Simulation summary

crystal	symmetry	case	method	remark	surface energy σ [J m-2]
Ta4C3SCl	R3m	(0001) surface	PBEsol	-	0.07
(1 1 0) Sn2PbPo2Te surface	I4/mmm	-	r2SCAN+rVV10	-	0.34
(1 0 1) Be2CuBS4 surface	I-4	-	r2SCAN	-	0.82
(1 1 5) BePt5Si2 surface	P4/nmm	-	r2SCAN	-	1.52
(1 1 0) Ni2LiSi surface	Fm-3m	spin polarization neglected	r2SCAN	-	1.41
(0 1 0) CoSbSe surface	Pca2_1	spin polarization neglected	r2SCAN	-	0.68
(1 0 0) TiB2O5 surface	Amm2	-	r2SCAN	may be polar	1.38
(2 0 3) Ni2TcNb5B6 surface	Cm	spin polarization neglected	PBEsol	-	3.46
(0001) SiP surface	P6_3/mmc	-	r2SCAN	-	0.03
Mg2ZnAs2	Fdd2	(110) surface	r2SCAN+rVV10	-	0.76
(0 1 -2) CsW2NO2F14 surface	P-1	-	r2SCAN+rVV10	-	0.15
(3 0 -1) Hg2TlCl5 surface	P2_1/m	-	r2SCAN+rVV10	-	0.25